Computed values

[optB88-vdW//rev-vdW-DF2] reaction SiI3N(C(CH3)(NCH3))(CH3)* → SiI2N(C(CH3)(NCH3))(CH3)* + I* on Sc/Si-terminated ScSi(010) (axes c < a < b) (remark: the same calculation in rev-vdW-DF2 missed its lab check; it probably has a faster way to split; no saddle, as the path falls straight to the products; a reactant or product has no intact minimum; further bonds break past the saddle): energy of the proposed path's top relative to the gas-phase reactant = -1.94 eV
[r2SCAN on r2SCAN+rVV10 geometries] aminated monoclinic HfO2(001) (bridging NH2: 3.8 nm⁻², bridging OH: 3.8 nm⁻²), surface N atom (bonded to 2 H and 2 Hf, and to Hf of the adsorbate; donating an H bond to Cl; 0.1 Å above the adsorbate-free surface's top heavy atom) beside intact adsorbed HfCl4, surface coverage 0.95 nm⁻² (remark: the surface is metastable, as it has a lower form): Bader charge of N (ground state) = -1.50 e, Bader charge of N (with the core hole, counting its charge) = -1.39 e
[LAK on r2SCAN geometries] amorphous gallium-zinc oxide (1:1 Ga:Zn), O atom (bonded to 2 Ga and 1 Zn; to 1 Ga and 2 Zn without the defect; 3.83 Å from the defect) at an O vacancy (charge +2; the missing O was bonded to 2 Ga and 1 Zn; nearest metals Ga at 2.0 Å, Ga at 2.1 Å, Zn at 2.1 Å, Ga at 2.2 Å and Ga at 3.2 Å) (remark: such values missed their lab check; a learned potential made the glass; includes a lasting rearrangement of the glass): quadrupole coupling C_Q of ¹⁷O = 5.40 MHz
[optB88-vdW on rev-vdW-DF2 geometries] clean anatase TiO2(101) surface, ordered monolayer of the thiol C7H8S (R-SH → RS* + H*, R = benzyl, H* on a surface anion), 2.58 molecules/nm², 1 per cell (remark: not checked against measurements; protons moved, so the layer isn't quite the equation's product): reaction energy per molecule (from the uncoated surface and the gas, negative if favourable) = -1.44 eV
[r2SCAN on HSE06 geometries] h-BN, Be_B center, spin-1/2 center in the 0 charge state, approximate point group C2v, lattice fixed to experiment: net spin on all the B atoms = -0.08 electrons, net spin on all the Be atoms = -0.01 electrons, net spin on all the N atoms = 1.09 electrons
[r²SCAN] HfZrO4 (Pc), Ta_Hf-C_O associate, ordered alloy, lowest-energy configuration for each charge state (remark: not checked against measurements): lowest principal value of the elastic dipole (positive if it expands the crystal) (charge -1, Fermi level at the valence band top) = 0.7 eV, middle principal value of the elastic dipole (positive if it expands the crystal) (charge -1, Fermi level at the valence band top) = 5.7 eV, highest principal value of the elastic dipole (positive if it expands the crystal) (charge -1, Fermi level at the valence band top) = 7.0 eV
[r2SCAN ΔSCF on r2SCAN+rVV10 geometries] Si0.5Ge0.5(100), with OH on each dimer's Si and H on its Ge, on alternate sides of the row, Hf atom (bonded to 4 Cl, and to O of the surface) of intact adsorbed HfCl4, coverage 0.82 per nm² (remark: not checked against measurements; one random arrangement of the alloy; less sure for a transition metal in a compound): initial-state part of the Hf 4f7/2 shift (relative to Hf bonded to 4 Cl in gaseous HfCl4) = -0.51 eV
[optB88-vdW on rev-vdW-DF2 geometries] clean rhodium (111) surface, ordered monolayer of the amine C6H7N (R-NH2 → RNH2*, R = phenyl), 4.02 molecules/nm², 2 per cell (remark: this kind of calculation missed its lab check; such changes were mostly too negative; noisy by about 0.05 eV): change in work function on coating = -2.43 eV